First-principles data

PBEsol on r2SCAN+rVV10 geometries predicts that a free-standing (111) film of 6 cation layers cut from polar orthorhombic (Pca21) ZrO2 (polar axis c, with 1 × (OH⁻ added on the positive face and H⁺ added on the negative face), doped with 2 N for O and 1 O vacancy per 46 Å² cell, dopants in the middle layers) (remark: not checked against measurements; the doped film is only metastable) has an E_sol (NH3 in, H2O out) of 2.731 eV per N.